| crystal | space group | system | method | remark | weakest principal phosphorus-31 hyperfine coupling [MHz] | median-magnitude eigenvalue of A(³¹P) [MHz] | ³¹P HFC Azz (principal value of largest magnitude) [MHz] |
|---|---|---|---|---|---|---|---|
| gallium phosphide | - | Te_{P}-Vac_{P}, charge +1, spin 1/2, about C1 symmetry, nucleus: P with 4 Ga at 2.35 to 2.36 Å, 5.91 Å from the atom with the most spin | DFT-HSE06 | this charge is never the stable one; the isotropic part lacks core polarization | 83.1 | 84.4 | 114 |
| indium phosphide | - | point defect Pt_{In}, charge +1, spin 1, about Cs symmetry, nucleus: P with 1 Pt at 2.32 Å and 3 In at 2.61 to 2.64 Å, 2.32 Å from the atom with the most spin | DFT-HSE06 | the ground state is unsure; rough, as it's sensitive to the k-mesh; the isotropic part lacks core polarization | -5.94 | 17.2 | 30.9 |
| HfSiO4 | I41/amd | P on Si's site next to Ti on Hf's site, charge 0, spin 1/2, about C2v symmetry, nucleus: P with 4 O at 1.52 to 1.56 Å, part of the defect, 3.22 Å from the atom with the most spin | DFT-HSE06 | the isotropic part lacks core polarization | 0.38 | 0.38 | -2.50 |